Relaxed structures from a DFT study of interstitial F at the perfect 60° dislocation in Si (Fd-3m)

They can include metastable forms and reference structures, such as a clean host or a free molecule. Learned potentials proposed many of the starting structures, and made any amorphous part.

The defect in the dipole's cell (FSi576, charge +1), relaxed in r2SCAN:
577
Lattice="18.2425 -18.9558 -1.0481 21.6862 18.9558 0.6063 0 0 15.3992" pbc="T T T"
Si 23.805 -0.398 -0.182
Si 25.941 0.455 -0.191
Si 17.618 -2.762 -0.061
Si 19.827 -16.2 0.007
Si 22.111 -15.405 0.021
Si 20.038 -6.724 0.049
Si 22.247 -5.928 0.047
Si 15.47 -3.598 0.008
Si 22.075 -3.564 -0.036
Si 24.274 -2.738 -0.021
Si 15.518 -15.405 0.063
Si 15.647 -13.061 0.134
Si 22.269 -13.038 0.07
Si 24.542 -12.28 0.111
Si 17.85 -12.241 0.087
Si 17.888 -9.885 0.106
Si 24.576 -9.889 0.107
Si 20.097 -9.085 0.081
Si 13.496 -6.833 0.144
Si 26.786 -6.683 0.117
Si 15.636 -5.951 0.086
Si 28.621 -3.466 0.11
Si 11.298 -3.179 0.142
Si 13.537 -9.151 0.174
Si 26.831 -9.1 0.165
Si 29.05 -5.834 0.178
F 30.238 -2.616 0.223
Si 11.338 -9.88 0.342
Si 10.893 -0.931 0.331
Si 32.074 -2.514 0.364
Si 32.372 -0.186 0.448
Si 9.127 -6.141 0.481
Si 38.811 -0.422 0.51
Si 34.621 0.472 0.513
Si 6.913 -6.783 0.603
Si 9.143 -3.855 0.587
Si 34.992 2.791 0.729
Si 4.996 -2.746 0.754
Si 30.79 3.844 0.897
Si 33.023 6.77 0.879
Si 5.44 -0.41 0.967
Si 7.713 0.311 1.037
Si 1.159 0.413 0.972
Si 30.807 6.13 1.001
Si 29.057 0.899 1.149
Si 8.402 2.62 1.133
Si 28.597 9.867 1.14
Si 28.64 3.149 1.341
Si 10.842 3.29 1.342
Si 10.841 5.743 1.296
Si 26.438 6.815 1.337
Si 13.089 9.061 1.314
Si 26.399 9.134 1.308
Si 24.306 13.067 1.348
Si 17.678 5.911 1.433
Si 24.295 5.938 1.397
Si 13.094 6.634 1.36
Si 19.889 6.708 1.432
Si 19.84 9.071 1.4
Si 15.348 9.855 1.374
Si 22.051 9.876 1.376
Si 15.406 12.248 1.372
Si 22.101 12.235 1.394
Si 17.679 13.015 1.412
Si 24.465 15.418 1.416
Si 15.621 2.726 1.496
Si 22.305 2.749 1.545
Si 17.829 3.546 1.517
Si 24.454 3.585 1.479
Si 17.868 15.382 1.463
Si 20.145 16.189 1.474
Si 13.973 -0.457 1.676
Si 20.528 -0.413 1.728
Si 16.111 0.388 1.664
Si 22.704 0.407 1.737
Si 27.169 -0.278 1.751
Si 18.768 -15.396 1.946
Si 18.742 -3.57 1.881
Si 14.372 -2.807 1.927
Si 20.922 -2.761 1.871
Si 16.534 -16.229 1.971
Si 18.929 -13.037 2.002
Si 21.167 -12.24 1.997
Si 21.21 -9.874 2.007
Si 16.792 -9.097 2.037
Si 23.447 -9.089 2.024
Si 16.731 -6.744 2.012
Si 23.396 -6.712 1.987
Si 18.914 -5.929 1.968
Si 25.627 -5.897 2.03
Si 12.362 -3.908 2.047
Si 25.449 -3.517 1.96
Si 14.577 -12.258 2.068
Si 14.608 -9.922 2.096
Si 27.97 -9.923 2.112
Si 30.224 -6.618 2.145
Si 12.433 -6.19 2.122
Si 27.658 -2.61 2.059
Si 32.529 -5.893 2.241
Si 10.235 -9.162 2.305
Si 31.189 0.717 2.269
Si 10.228 -6.862 2.366
Si 32.744 -3.514 2.36
Si 35.069 -2.751 2.365
Si 35.537 -0.412 2.447
Si 8.126 -2.95 2.546
Si 37.802 0.388 2.46
Si 5.866 -5.963 2.551
Si 5.941 -3.637 2.647
Si 33.963 3.624 2.674
Si 10.847 -0.898 2.776
Si 31.756 2.947 2.762
Si 34.056 5.952 2.777
Si 2.199 -0.398 2.898
Si 4.486 0.405 2.936
Si 8.569 -0.669 2.958
Si 4.956 2.743 2.994
Si 29.715 6.829 2.977
Si 29.696 9.132 3.037
Si 7.302 3.464 3.06
Si 7.419 5.855 3.094
Si 27.551 6.045 3.242
Si 9.708 6.597 3.197
Si 11.962 9.9 3.219
Si 25.31 9.934 3.226
Si 12.149 2.625 3.323
Si 14.287 5.878 3.306
Si 16.522 6.689 3.346
Si 23.19 6.727 3.32
Si 16.487 9.069 3.31
Si 23.139 9.081 3.295
Si 18.725 9.856 3.326
Si 18.783 12.224 3.337
Si 25.347 12.26 3.259
Si 21.022 13.027 3.331
Si 25.555 2.8 3.42
Si 14.395 3.494 3.385
Si 27.645 3.719 3.372
Si 21.007 5.916 3.364
Si 21.207 15.387 3.391
Si 23.446 16.22 3.371
Si 12.688 0.306 3.504
Si 18.99 2.748 3.464
Si 21.172 3.558 3.45
Si 17.216 -0.424 3.632
Si 19.378 0.401 3.625
Si 23.915 -0.387 3.684
Si 26.083 0.491 3.689
Si 22.075 -3.559 3.824
Si 17.626 -2.767 3.798
Si 19.83 -16.195 3.861
Si 15.473 -15.426 3.902
Si 22.11 -15.394 3.872
Si 22.271 -13.029 3.92
Si 17.84 -12.251 3.935
Si 20.095 -9.087 3.93
Si 20.038 -6.723 3.898
Si 15.636 -5.956 3.942
Si 22.249 -5.925 3.9
Si 15.481 -3.602 3.853
Si 11.22 -2.998 3.855
Si 24.277 -2.738 3.86
Si 15.63 -13.073 3.973
Si 24.544 -12.269 3.959
Si 17.883 -9.891 3.955
Si 24.587 -9.877 3.957
Si 26.843 -9.08 4.016
Si 13.509 -6.872 4.05
Si 26.826 -6.656 3.972
Si 29.077 -5.769 4.036
Si 29.073 -3.325 3.976
Si 13.541 -9.181 4.054
Si 11.335 -9.901 4.198
Si 31.51 -2.622 4.191
Si 32.08 -0.292 4.208
Si 9.136 -6.096 4.318
Si 34.422 0.419 4.328
Si 6.923 -6.757 4.445
Si 9.136 -3.798 4.41
Si 38.827 -0.428 4.372
Si 5.021 -2.748 4.621
Si 34.931 2.744 4.564
Si 33.014 6.747 4.738
Si 1.15 0.42 4.819
Si 30.803 3.788 4.772
Si 5.541 -0.423 4.859
Si 30.801 6.087 4.863
Si 7.884 0.289 4.975
Si 8.435 2.626 4.994
Si 28.6 9.891 4.985
Si 26.426 6.855 5.132
Si 26.395 9.166 5.128
Si 10.857 3.298 5.201
Si 10.847 5.748 5.151
Si 24.297 5.943 5.241
Si 13.098 6.636 5.21
Si 13.089 9.062 5.166
Si 15.347 9.856 5.227
Si 22.051 9.876 5.228
Si 15.398 12.247 5.228
Si 22.103 12.236 5.248
Si 24.312 13.062 5.21
Si 15.61 2.726 5.344
Si 28.718 2.984 5.326
Si 24.445 3.588 5.333
Si 17.674 5.908 5.286
Si 19.887 6.705 5.285
Si 19.84 9.07 5.253
Si 17.674 13.014 5.263
Si 17.878 15.378 5.334
Si 24.481 15.416 5.282
Si 20.149 16.186 5.331
Si 22.298 2.755 5.388
Si 17.825 3.541 5.368
Si 13.84 -0.502 5.498
Si 16.006 0.377 5.5
Si 20.543 -0.413 5.558
Si 22.706 0.412 5.553
Si 18.745 -3.573 5.738
Si 20.923 -2.761 5.727
Si 27.245 -0.316 5.679
Si 16.511 -16.23 5.811
Si 18.754 -15.401 5.794
Si 21.164 -12.242 5.848
Si 23.407 -6.708 5.836
Si 18.921 -5.931 5.819
Si 12.288 -3.738 5.809
Si 25.53 -3.51 5.794
Si 14.373 -2.81 5.764
Si 18.924 -13.041 5.852
Si 14.593 -12.274 5.923
Si 21.211 -9.874 5.857
Si 16.796 -9.096 5.888
Si 23.45 -9.087 5.873
Si 16.739 -6.742 5.863
Si 12.384 -6.063 5.938
Si 25.641 -5.892 5.876
Si 27.78 -2.635 5.855
Si 14.625 -9.949 5.955
Si 27.972 -9.917 5.961
Si 30.228 -6.615 5.986
Si 10.238 -9.143 6.146
Si 32.517 -5.871 6.088
Si 32.643 -3.48 6.124
Si 10.219 -6.841 6.206
Si 34.995 -2.752 6.188
Si 35.474 -0.416 6.248
Si 31.374 0.659 6.223
Si 37.762 0.388 6.285
Si 5.884 -5.959 6.407
Si 8.189 -2.95 6.419
Si 29.094 0.882 6.403
Si 5.987 -3.629 6.511
Si 34.002 3.627 6.536
Si 31.815 2.941 6.635
Si 34.072 5.953 6.631
Si 2.181 -0.394 6.73
Si 4.447 0.418 6.747
Si 4.956 2.749 6.837
Si 29.707 6.85 6.816
Si 8.773 -0.726 6.915
Si 7.302 3.48 6.901
Si 7.419 5.866 6.939
Si 29.7 9.15 6.877
Si 9.708 6.605 7.046
Si 27.574 3.892 7.136
Si 27.503 6.175 7.06
Si 23.145 9.082 7.145
Si 11.961 9.906 7.07
Si 25.329 9.908 7.087
Si 25.366 12.245 7.115
Si 12.152 2.594 7.181
Si 14.391 3.485 7.238
Si 14.283 5.87 7.158
Si 21.015 5.915 7.214
Si 16.517 6.686 7.197
Si 23.2 6.73 7.17
Si 16.483 9.066 7.161
Si 18.721 9.855 7.176
Si 18.775 12.222 7.187
Si 21.015 13.024 7.181
Si 21.2 15.383 7.245
Si 23.432 16.224 7.216
Si 18.993 2.748 7.313
Si 25.56 2.795 7.256
Si 21.177 3.555 7.303
Si 17.214 -0.419 7.447
Si 12.752 0.28 7.427
Si 23.818 -0.4 7.517
Si 19.389 0.401 7.453
Si 25.958 0.445 7.507
Si 17.611 -2.762 7.639
Si 19.826 -16.2 7.707
Si 22.111 -15.402 7.721
Si 20.041 -6.724 7.749
Si 22.252 -5.927 7.747
Si 15.466 -3.598 7.707
Si 22.097 -3.562 7.664
Si 24.306 -2.738 7.682
Si 15.484 -15.43 7.764
Si 15.635 -13.08 7.833
Si 22.273 -13.034 7.77
Si 24.547 -12.271 7.811
Si 17.841 -12.25 7.787
Si 17.885 -9.891 7.805
Si 24.59 -9.877 7.807
Si 20.096 -9.087 7.781
Si 13.494 -6.833 7.844
Si 26.838 -6.65 7.82
Si 15.634 -5.95 7.786
Si 29.094 -3.304 7.837
Si 11.298 -3.179 7.842
Si 13.536 -9.15 7.873
Si 26.847 -9.076 7.866
Si 29.091 -5.757 7.884
Si 11.338 -9.879 8.041
Si 10.894 -0.931 8.031
Si 31.539 -2.629 8.05
Si 32.236 -0.321 8.142
Si 9.127 -6.14 8.181
Si 38.805 -0.424 8.209
Si 34.511 0.401 8.213
Si 6.913 -6.784 8.303
Si 9.143 -3.855 8.286
Si 34.952 2.736 8.427
Si 5 -2.747 8.453
Si 30.794 3.844 8.595
Si 33.023 6.771 8.578
Si 5.443 -0.411 8.666
Si 7.716 0.31 8.736
Si 1.154 0.413 8.671
Si 30.809 6.13 8.7
Si 29.046 0.914 8.849
Si 8.403 2.62 8.833
Si 28.597 9.867 8.84
Si 28.64 3.162 9.039
Si 10.843 3.29 9.042
Si 10.842 5.744 8.996
Si 26.439 6.815 9.038
Si 13.088 9.06 9.013
Si 26.399 9.134 9.009
Si 24.307 13.065 9.048
Si 17.677 5.911 9.133
Si 24.296 5.936 9.096
Si 13.094 6.634 9.059
Si 19.889 6.708 9.131
Si 19.84 9.07 9.1
Si 15.344 9.862 9.074
Si 22.051 9.875 9.075
Si 22.101 12.233 9.094
Si 15.393 12.257 9.071
Si 17.667 13.021 9.111
Si 24.471 15.415 9.115
Si 15.62 2.726 9.196
Si 22.306 2.749 9.243
Si 17.828 3.546 9.216
Si 24.457 3.583 9.175
Si 17.837 15.389 9.161
Si 20.126 16.189 9.174
Si 13.973 -0.456 9.375
Si 20.53 -0.413 9.424
Si 16.11 0.389 9.363
Si 22.706 0.407 9.431
Si 27.183 -0.29 9.456
Si 18.761 -15.398 9.643
Si 18.739 -3.571 9.575
Si 25.533 -3.5 9.638
Si 14.37 -2.807 9.628
Si 20.919 -2.762 9.559
Si 16.525 -16.235 9.666
Si 18.928 -13.038 9.7
Si 21.166 -12.239 9.695
Si 21.214 -9.872 9.705
Si 16.79 -9.098 9.735
Si 23.452 -9.083 9.721
Si 16.73 -6.746 9.71
Si 23.411 -6.704 9.682
Si 18.912 -5.93 9.664
Si 25.645 -5.885 9.718
Si 12.36 -3.908 9.747
Si 27.777 -2.605 9.696
Si 14.574 -12.261 9.766
Si 14.607 -9.924 9.794
Si 27.972 -9.923 9.809
Si 30.228 -6.621 9.83
Si 12.432 -6.19 9.822
Si 32.518 -5.88 9.944
Si 10.234 -9.162 10.004
Si 32.642 -3.494 9.984
Si 34.995 -2.757 10.047
Si 31.173 0.715 9.961
Si 10.227 -6.862 10.066
Si 35.512 -0.427 10.132
Si 8.127 -2.95 10.247
Si 37.781 0.384 10.151
Si 5.866 -5.964 10.251
Si 5.943 -3.638 10.348
Si 33.957 3.618 10.368
Si 10.847 -0.898 10.476
Si 31.754 2.939 10.461
Si 34.055 5.947 10.474
Si 2.202 -0.399 10.592
Si 4.488 0.406 10.633
Si 8.57 -0.669 10.658
Si 4.957 2.743 10.692
Si 29.715 6.827 10.676
Si 29.696 9.131 10.737
Si 7.302 3.465 10.759
Si 7.42 5.856 10.792
Si 27.551 6.044 10.944
Si 9.708 6.598 10.896
Si 11.961 9.901 10.919
Si 25.311 9.933 10.927
Si 12.149 2.625 11.022
Si 14.286 5.878 11.005
Si 16.521 6.69 11.045
Si 23.19 6.727 11.018
Si 16.485 9.07 11.007
Si 23.139 9.081 10.994
Si 18.724 9.857 11.024
Si 18.779 12.225 11.031
Si 25.347 12.259 10.959
Si 21.02 13.026 11.028
Si 25.555 2.8 11.118
Si 14.395 3.495 11.085
Si 21.172 3.558 11.148
Si 27.647 3.717 11.073
Si 21.007 5.916 11.063
Si 21.209 15.386 11.079
Si 23.448 16.219 11.065
Si 12.689 0.306 11.204
Si 18.99 2.748 11.162
Si 17.216 -0.424 11.33
Si 19.378 0.401 11.321
Si 23.912 -0.387 11.379
Si 26.08 0.49 11.379
Si 22.072 -3.561 11.501
Si 17.626 -2.767 11.493
Si 24.274 -2.74 11.507
Si 19.83 -16.195 11.555
Si 15.471 -15.428 11.599
Si 22.11 -15.394 11.568
Si 22.271 -13.029 11.618
Si 17.839 -12.251 11.633
Si 20.094 -9.088 11.627
Si 20.037 -6.724 11.593
Si 15.635 -5.957 11.641
Si 22.247 -5.927 11.59
Si 15.481 -3.602 11.551
Si 11.22 -2.998 11.557
Si 15.629 -13.074 11.67
Si 24.545 -12.269 11.657
Si 17.883 -9.892 11.653
Si 24.587 -9.877 11.654
Si 26.843 -9.08 11.712
Si 13.508 -6.873 11.749
Si 26.827 -6.657 11.664
Si 29.079 -5.768 11.722
Si 29.071 -3.323 11.681
Si 13.54 -9.183 11.752
Si 11.334 -9.903 11.896
Si 31.509 -2.621 11.892
Si 32.077 -0.291 11.9
Si 9.136 -6.096 12.018
Si 34.421 0.417 12.02
Si 6.923 -6.757 12.145
Si 9.136 -3.797 12.111
Si 38.828 -0.429 12.055
Si 5.02 -2.748 12.319
Si 34.928 2.743 12.259
Si 33.012 6.744 12.435
Si 1.151 0.42 12.511
Si 30.8 3.783 12.47
Si 5.541 -0.423 12.557
Si 30.799 6.083 12.563
Si 7.884 0.289 12.675
Si 8.435 2.626 12.693
Si 28.6 9.891 12.684
Si 10.848 5.747 12.849
Si 26.426 6.854 12.833
Si 26.396 9.165 12.829
Si 10.858 3.298 12.9
Si 24.296 5.944 12.94
Si 13.098 6.635 12.911
Si 13.09 9.061 12.862
Si 15.348 9.855 12.924
Si 22.051 9.876 12.926
Si 15.399 12.247 12.917
Si 22.103 12.236 12.945
Si 24.312 13.062 12.909
Si 15.61 2.725 13.043
Si 28.719 2.97 13.028
Si 24.443 3.59 13.029
Si 17.674 5.907 12.984
Si 19.887 6.705 12.984
Si 19.84 9.07 12.951
Si 17.675 13.013 12.961
Si 17.877 15.377 12.989
Si 24.48 15.416 12.978
Si 20.15 16.185 13.013
Si 22.297 2.755 13.086
Si 17.825 3.54 13.067
Si 13.841 -0.502 13.198
Si 16.007 0.377 13.199
Si 22.702 0.412 13.248
Si 20.54 -0.414 13.256
Si 18.746 -3.574 13.432
Si 20.925 -2.762 13.413
Si 27.223 -0.306 13.381
Si 16.52 -16.225 13.505
Si 18.761 -15.4 13.49
Si 18.925 -13.04 13.549
Si 21.164 -12.244 13.546
Si 23.389 -6.719 13.531
Si 18.922 -5.931 13.516
Si 12.29 -3.739 13.509
Si 25.439 -3.532 13.462
Si 14.375 -2.811 13.464
Si 27.652 -2.651 13.478
Si 14.593 -12.274 13.621
Si 21.206 -9.878 13.554
Si 16.797 -9.096 13.586
Si 23.443 -9.096 13.57
Si 16.739 -6.742 13.561
Si 12.384 -6.064 13.638
Si 25.619 -5.908 13.56
Si 14.625 -9.948 13.654
Si 27.972 -9.918 13.657
Si 30.228 -6.613 13.668
Si 10.238 -9.144 13.845
Si 32.531 -5.885 13.792
Si 32.744 -3.5 13.756
Si 10.219 -6.842 13.905
Si 35.072 -2.745 13.873
Si 35.504 -0.401 13.933
Si 31.381 0.656 13.916
Si 37.785 0.392 13.976
Si 5.883 -5.958 14.107
Si 8.188 -2.95 14.119
Si 29.097 0.862 14.107
Si 5.985 -3.628 14.211
Si 34.002 3.629 14.232
Si 31.813 2.944 14.336
Si 34.071 5.955 14.328
Si 2.178 -0.394 14.425
Si 4.446 0.417 14.445
Si 4.955 2.749 14.534
Si 29.706 6.849 14.515
Si 8.772 -0.726 14.615
Si 7.302 3.479 14.6
Si 7.418 5.866 14.637
Si 29.7 9.149 14.576
Si 9.708 6.603 14.745
Si 27.576 3.884 14.836
Si 27.504 6.168 14.76
Si 23.144 9.083 14.845
Si 11.964 9.904 14.769
Si 25.328 9.909 14.786
Si 25.365 12.246 14.814
Si 12.152 2.594 14.881
Si 14.392 3.484 14.938
Si 14.283 5.87 14.858
Si 21.015 5.915 14.914
Si 16.518 6.684 14.896
Si 23.199 6.73 14.87
Si 16.484 9.064 14.858
Si 18.722 9.854 14.875
Si 18.779 12.221 14.883
Si 21.017 13.024 14.879
Si 21.198 15.384 14.933
Si 23.431 16.225 14.911
Si 18.993 2.747 15.013
Si 25.554 2.803 14.956
Si 21.177 3.555 15.002
Si 17.215 -0.42 15.147
Si 12.752 0.28 15.126
Si 19.39 0.399 15.153
